Simulation summary

With r²SCAN shifted to the HSE06 gap + SOC, we obtain for BiSnBS4 [P21] a RI at 589 nm (close to the ab-plane normal) of 3.12, a RI at 589 nm (vibration direction 5° from a) of 3.27 and a refractive index n along [010] at λ = 589 nm of 3.64.
Calculations on TiNiPt3 [C2/m] with r2SCAN yield a mean Bader charge on titanium atoms of 1.63 e, a mean Bader charge on nickel atoms of 0.26 e and a mean Bader charge on platinum atoms of -0.63 e.
Calculations on ZnN4H8Cl2 [C2/m] with r²SCAN+rVV10 yield an electric field gradient V_zz at Zn of 7.71 ×10²¹ V/m², an asymmetry parameter of the electric field gradient at Zn of 0.09, a Zn quadrupolar coupling constant C_Q (absolute value) of 22.7 MHz, a frequency of the uppermost Zn NQR line of 6.81 MHz, an electric field gradient V_zz at N of -8.94 ×10²¹ V/m² and an asymmetry parameter of the electric field gradient at N of 0.98.
Calculations on Sr2LaBiO6 [P21/c] with r2SCAN yield an electron effective mass m_n* (density of states) of 0.63 m0, an effective conduction band density of states (300 K) of 1.3e+19 cm⁻³, an energy separation to the next conduction band of 0.35 eV, a m_h* of 2.7 m0, a m*_DOS,h of 3.4 m0 and an effective density of states in the valence band at 300 K of 1.6e+20 cm⁻³.
Calculations on FrRb(O2)2 [C2/m] with r2SCAN yield an electric field gradient V_zz at Fr of 12.4 ×10²¹ V/m², an asymmetry parameter of the electric field gradient at Fr of 0.99, an electric field gradient V_zz at Rb of -0.56 ×10²¹ V/m², an asymmetry parameter of the electric field gradient at Rb of 0.48, a Rb quadrupolar coupling constant C_Q (absolute value) of 1.82 MHz and a frequency of the uppermost Rb NQR line of 0.946 MHz.
Calculations on Sc2Pd2Sn [R-3m] with r2SCAN yield a ρλ along the worst axis of 176 ×10⁻¹⁶ Ω m².
With r²SCAN+U+rVV10, we obtain for MoBr2Cl [Pmmn] a valence-band separation E_v1 − E_v2 within the VBM spin channel of 0.00 eV.
With r²SCAN+rVV10, we obtain for Sn2WO5 [P21/c] an effective mass of electrons of 1.90 m0.
With r2SCAN, we obtain for strontium disulfide (SrS2) [I4/mcm] a mean Bader charge on strontium atoms of 1.53 e and a mean Bader charge on sulfur atoms of -0.77 e.
Calculations on Ag5F6 [C2/m] with r2SCAN yield an unscreened Drude plasma frequency ħω_p of 1.72 eV, an unscreened plasma energy (minimum over polarisation directions) of 0.25 eV, a lowest plasmon energy of 1.64 eV, an optical transparency window width ΔE above the plasmon of 0.00 eV, an opaque-surface solar absorptance α_sol of 76 % and a visible transmittance T_vis at a film thickness of 10 nm of 94 %.
Calculations on ScCo2B2C [I4/mmm] with r2SCAN yield an interband ε_2 at 0.5 eV of 22, an interband ε_2 at 0.75 eV of 42, an interband ε_2 at 1 eV of 40, an interband ε_2 at 1.25 eV of 37, an interband ε_2 at 1.5 eV of 30 and an interband ε_2 at 2 eV of 27.
With r2SCAN, we obtain for La6Co3Cu [P21/m] an average QTAIM atomic volume of La of 27.8 Å3, an average QTAIM atomic volume of Co of 25.2 Å3 and an average QTAIM atomic volume of Cu of 29.4 Å3.
With r2SCAN, we obtain for SrGa2Si2 [P-3m1] a Sr 4d partial density of states at the Fermi level per eV per Sr atom of 0.13, a Ga 4s partial density of states at the Fermi level per eV per Ga atom of 0.063, a Ga 4p partial density of states at the Fermi level per eV per Ga atom of 0.064 and a Si 3p partial density of states at the Fermi level per eV per Si atom of 0.17.
With r²SCAN + SOC, we obtain for SrPd2S4 [P21/m] a r2SCAN band gap with spin-orbit coupling of 1.03 eV.
With r2SCAN, we obtain for Ti4WIr [P-3m1] a DOS at the Fermi level of 1.09 per eV per atom.
With r2SCAN, we obtain for K2GeF6 [P63mc] a pressure derivative of the band gap of 88.9 meV/GPa, a computed band-gap deformation potential dE_g/d ln V of -2.54 eV, a computed rate of change of the minimum vertical gap with the natural logarithm of volume of -2.54 eV and a modulus of hydrostatic compression of 28.5 GPa.